| crystal | symmetry | theory | formation energy from the elements [eV/atom] |
|---|---|---|---|
| Ga4Al6P5Sb5 | Cm | HSE06 | -0.36 |